Simulation summary

Calculations on WCl₅ on clean MgO(100) (coverage 0.71 per nm², intact) with r²SCAN+rVV10 (remark: a bond of the surface opens) yield a shortest bond from adsorbate Cl to surface Mg of 2.57 Å, a shortest bond from adsorbate W to surface O of 1.87 Å and a largest change in W-Cl bond length on adsorption of 0.157 Å.